DFT results

When a neutral In_Sr center in Ga2In6Sr (space group No. 123) (36-atom cell) is calculated with r²SCAN, the electronic density of states near the Fermi level (within about 0.4 eV) is 0.423 states/eV per atom.
When CuIrO3 (space group No. 12) is calculated with optPBE-vdW, the electronic density of states near the Fermi level (within about 0.4 eV) is 0.649 states/eV per atom.
When the (010) surface of NbRu2NiAl2 (space group Amm2) (4.2 Å film) is calculated with r2SCAN+rVV10, the electronic density of states near the Fermi level (within about 0.2 eV) is 0.680 states/eV per atom.
When RbK2Mn2F7 (space group I4/mmm) is calculated with HSE06 (remark: not the ground state), the calculated widest gap in the density of states around E_F is 3.982 eV, the calculated occupied-unoccupied gap is 3.982 eV and the highest spin magnetic moment among all atomic sites is 4.441 μ_B.
We ran r²SCAN on an Au_Cu center in CuRh3Y2 (space group No. 166) (25% Au) and found that its a-axis lattice constant is 5.403 angstrom, its cell parameter along the c axis is 12.44 angstrom, its average bond length at the dopant site (6 nearest neighbors) is 2.670 angstrom and its volume change per atom is 1.572 %.
We ran BEEF-vdW on Au8Cu (space group No. 139) (remark: doubtful: it includes the strain energy of another functional's geometry) and found that its formation enthalpy is 0.02 eV atom⁻¹.
We ran r²SCAN on the (100) facet of CaIrNiP2 (space group No. 119) (5.9 Å film) and found that its electronic density of states near the Fermi level (within about 0.2 eV) is 0.501 states/eV per atom.
When CoPdSb4 (space group No. 14) is calculated with r²SCAN, the density is 8.358 g cm⁻³, the nearest-neighbor distance averaged over all atoms is 2.545 angstrom, the a-axis lattice constant is 6.380 angstrom, the unit cell dimension b is 6.402 angstrom, the cell parameter along the c axis is 6.354 angstrom and the ∠(a, c) of the conventional cell is 92.70 °.
When the (0001) facet of rhombohedral polonium (12.6 Å film) is calculated with SG4, the calculated E_gap is 0.00 eV. When bulk Po (β, simple rhombohedral, R-3m) is measured, the band gap is 0 eV (metallic, no gap).
When the (001) facet of β-LAH (5.2 Å film) is calculated with HLE16, the conduction band minimum below the vacuum level is 2.27 eV.
We ran r2SCAN+D3(BJ) on Se substituting for Br in Sc2S2BrI (space group Pmm2) (1 in 4) and found that its total magnetic moment per cell is 1 μ_B and its highest spin magnetic moment among all atomic sites is 0.606 μ_B.
When the (100) surface of Na2UO4 (space group Pbam) (5.7 Å film) is calculated with GGA-PBEsol, the valence band maximum below the vacuum level is 5.41 eV.
When Cd substituting for Pd in La2Ir3PdAl4 (space group P-4m2) (1 in 4) is calculated with GGA-PBEsol, the electronic density of states near the Fermi level (within about 0.4 eV) is 0.674 states/eV per atom.
When the (110) facet of Al2Ni3Zn (space group No. 123) (4.1 Å film) is calculated with HISS, the calculated E_gap is 0.00 eV.
We ran LDA on a 2D form of ScSe3Si (space group No. 148) (1 layer) and found that its valence band maximum below the vacuum level is 6.35 eV.
We ran LDA on CrMn4Se8 (space group No. 166) and found that its electronic density of states near the Fermi level (within about 0.4 eV) is 0.493 states/eV per atom, its spin polarization ratio near the Fermi energy is 27.67 % and its highest spin magnetic moment among all atomic sites is 4.413 μ_B.
When AlAs5B2Ga2 (space group No. 8) is calculated with r²SCAN, the calculated E_gap is 0.80 eV.
When a thin film exposing the (10-10) face of Cu2LaMg (about 8 Å thick, with Ag for the outermost Cu) is calculated with GGA-PBEsol, the electronic density of states near the Fermi level (within about 0.2 eV) is 0.730 states/eV per atom.
We ran r2SCAN+rVV10 on a Ni_Cu center (13-fold site) in Cu3Ta (space group No. 123) (1 in 24) and found that its electronic density of states near the Fermi level (within about 0.4 eV) is 0.562 states/eV per atom.
When a neutral Al_i center in AgAl7 (space group No. 166) (32-atom cell, Ag-rich) is calculated with SevenNet-0 (machine-learned potential), the formation energy E_f is 2.43 eV.
When the (110) surface of Ru3PtGeSi3 (space group P4mm) (8.5 Å film) is calculated with HSE06, the calculated E_gap is 0.00 eV.
We ran GGA-PBEsol on the (100) facet of AsCu2GaSe4 (space group No. 121) (5.7 Å film) and found that its calculated E_g (direct) is 0.224 eV.
When the (100) facet of GaRh3 (space group No. 139) (5.7 Å film) is calculated with GGA-PBEsol, the electronic density of states near the Fermi level (within about 0.2 eV) is 1.212 states/eV per atom.
When a Ta_Ti center in Mo2Ti2V (space group No. 166) (1 in 14) is calculated with r2SCAN+SOC, the electronic density of states near the Fermi level (within about 0.4 eV) is 1.144 states/eV per atom.